Task: estimate the r²SCAN result for Y5Ru4Ga (P4/mmm).
Answer: per-atom electron population of the occupied Y(4d) states 2.0, E_F-referenced center of mass of the occupied Y 4d partial DOS -1.81 eV, per-atom electron population of the occupied Ru(4d) states 7.5, E_F-referenced center of mass of the occupied Ru 4d partial DOS -1.47 eV, per-atom electron population of the occupied Ga(4s) states 1.2 and E_F-referenced center of mass of the occupied Ga 4s partial DOS -6.23 eV

Task: estimate the r²SCAN result for Ta4AuSiC2 (P-6m2).
Answer: Im ε_inter at ħω = 3 eV 16 and Im ε_inter at ħω = 5 eV 10

Q: What does r²SCAN give for BaCaMg2Ni intermetallic (P4/mmm)?
A: The magnetic moment at the Ba site is 0.17 μB and the magnetic moment at the Ni site is 0.18 μB.

Task: estimate the r2SCAN+rVV10 result for cesium rubidium silver chloride (CsRbAgCl4) (Cmcm).
Answer: Rb NQCC (absolute value) 1.46 MHz, highest pure quadrupole resonance frequency of rubidium 0.730 MHz, electric field gradient V_zz at Ag -5.55 ×10²¹ V/m² and Ag quadrupolar asymmetry parameter η_Q 0.01

Task: estimate the r²SCAN result for zinc indium fluoride (ZnInF4) (P1).
Answer: elastic constant C45 -8.1 GPa, elastic constant C46 0.4 GPa and elastic constant C56 -1.3 GPa

Q: What does r²SCAN give for NaLu(SeO4)2 (C2/m)?
A: The per-atom electron population of the occupied O(2p) states is 4.9 and the oxygen 2p band centre (filled states only, valence band top at zero) is -2.23 eV.

Q: What does r²SCAN give for strontium gold silicide (SrAu3Si) (P4/nmm) (remark: metallic, and in good metals electrons carry most of the heat)?
A: The ratio of bulk to shear moduli (K/G) is 3.29, the speed of sound (longitudinal) is 3.37 km/s, the transverse speed of sound is 1.57 km/s, the average sound velocity is 1.77 km/s, the T_Debye is 189 K and the κ_L,min is 0.47 W/mK.

Q: What does HSE give for MnGaF5 (Immm)?
A: The computed smallest direct gap is 4.90 eV.

Q: What does r²SCAN give for Zr4AgAuN2 (Amm2)?
A: The average Bader charge of Zr is 1.59 e, the average Bader charge of Ag is -0.93 e, the average Bader charge of Au is -1.44 e and the average Bader charge of N is -1.99 e.

Task: estimate the r²SCAN result for HgIr(PO4)2 (C2/m).
Answer: DOS(E_F) 0.20 per eV per atom

Q: What does r2SCAN+U give for lithium iron oxide (LiFe3O4) (P-1)?
A: The average Bader charge of Li is 0.90 e, the average Bader charge of Fe is 1.58 e and the average Bader charge of O is -1.41 e.

Task: estimate the r²SCAN result for AgCu(SeO4)2 (P-1).
Answer: elastic constant C45 0.2 GPa, elastic constant C46 7.0 GPa and elastic constant C56 2.1 GPa

Q: What does r2SCAN+U give for magnesium scandium vanadium oxide (MgSc2VO6) (P1)?
A: The density of states effective mass for electrons is 7.9 m_e, the 300 K effective density of conduction-band states N_C is 5.6e+20 cm^-3, the energy distance to the next-lowest conduction band with the same spin orientation is 0.04 eV, the energy separation to the opposite-spin conduction band minimum is 0.72 eV, the hole effective mass is 13 m_e and the m*_DOS,h is 8.2 m_e.

Task: estimate the r²SCAN result for FeAsP (P21/c).
Answer: per-atom electron population of the occupied P(3p) states 3.4 and phosphorus 3p band centre (filled states only, valence band top at zero) -3.70 eV

Q: What does r²SCAN give for Ni (R-3m)?
A: The enthalpy of formation is 0.0 eV per atom.

Q: What does r²SCAN give for lead platinum plutonium oxide (PbPtPuO6) (P-31c)?
A: The density of states effective mass for electrons is 37 m_e, the 300 K effective density of conduction-band states N_C is 5.6e+21 cm^-3, the spacing of the two lowest CBs is 0.00 eV, the m*_DOS,h is 48 m_e, the effective density of states for holes at T = 300 K is 8.2e+21 cm^-3 and the energy offset between the first and second valence bands is 0.00 eV.

Q: What does r2SCAN+rVV10 give for silver palladium gold bromide (Ag2PdAuBr6) (P1)?
A: The average electron effective mass is 9.00 m_e.

Q: What does r²SCAN give for Ca3AuGa3 (C2/m)?
A: The computed band gap with SOC is 0.00 eV.

Task: estimate the r²SCAN result for silver vanadium tungsten oxide (AgVWO6) (P-31c).
Answer: average electron effective mass 2.40 m_e

Q: What does r²SCAN give for gold gallium sulfide (AuGaS2) (Pc)?
A: The enthalpy of formation is -0.5 eV per atom.

Q: What does r2SCAN+rVV10 give for C4H8ClN (P2_1/c)?
A: The Cl NQCC (absolute value) is 4.57 MHz and the highest pure quadrupole resonance frequency of chlorine is 2.52 MHz.

Task: estimate the r²SCAN result for SrZnIn (C2/m) (remark: metallic, and in good metals electrons carry most of the heat).
Answer: ratio of bulk to shear moduli (K/G) 1.55, speed of sound (longitudinal) 3.70 km/s, transverse speed of sound 2.18 km/s, average sound velocity 2.41 km/s, T_Debye 241 K and κ_L,min 0.50 W/mK

Q: What does r²SCAN give for Ti3FeRu4 intermetallic (P4/mmm)?
A: The reflectivity (450 nm) is 60 %, the reflectivity (550 nm) is 59 %, the reflectivity (633 nm) is 59 % and the reflectivity (650 nm) is 59 %.

Q: What does r²SCAN give for Cr2CoIr8 intermetallic (C2/m)?
A: The worst-axis resistivity scaling figure of merit ρ_0 × λ is 22.4 ×10⁻¹⁶ Ω m².

Q: What does r²SCAN give for Sc3Pd2CuAl3 intermetallic (P-62m)?
A: The compression modulus is 114 GPa.

Task: estimate the r2SCAN+rVV10 result for RbIBr (I4/mmm).
Answer: hole effective mass in the ab plane 1.6 m_e and c-axis hole mass m_h,c 7.4 m_e

Task: estimate the r2SCAN+U result for SrFe2(SeO3)4 (P2/m).
Answer: per-atom electron population of the occupied Fe(3d) states 5.6, iron 3d band centre (filled states only, valence band top at zero) -5.71 eV, per-atom electron population of the occupied Se(4p) states 2.1, selenium 4p band centre (filled states only, valence band top at zero) -4.68 eV, per-atom electron population of the occupied O(2p) states 5.0 and oxygen 2p band centre (filled states only, valence band top at zero) -2.63 eV

Q: What does r²SCAN give for NaWO2(PO4) (P2_1/c)?
A: The average Bader charge of Na is 0.91 e, the average Bader charge of W is 3.13 e, the average Bader charge of P is 3.90 e and the average Bader charge of O is -1.32 e.

Q: What does r²SCAN give for Pt3Cu2 (R-3m)?
A: The shear modulus is 77.5 GPa, the Young modulus is 209 GPa, the Poisson's ratio ν is 0.35, the ρ is 16.9 g/cm^3, the K is 227 GPa and the universal anisotropy index (5G_V/G_R + K_V/K_R − 6) is 0.93.

Task: estimate the r²SCAN result for Li2BeSiS4 (I-4).
Answer: Be–S nearest-neighbor distance 2.12 Å, Si–S nearest-neighbor distance 2.13 Å and Li–S nearest-neighbor distance 2.42 Å

Q: What does r2SCAN+rVV10 give for C14H22N2NiO4S4 (P-1)?
A: The density of states effective mass for electrons is 3.6 m_e, the 300 K effective density of conduction-band states N_C is 1.7e+20 cm^-3, the spacing of the two lowest CBs is 0.57 eV, the hole effective mass is 19 m_e, the m*_DOS,h is 9.3 m_e and the effective density of states for holes at T = 300 K is 7.1e+20 cm^-3.

Task: estimate the r²SCAN result for Cu2AgAu2Al2 intermetallic (C2/m).
Answer: elastic constant C46 15.1 GPa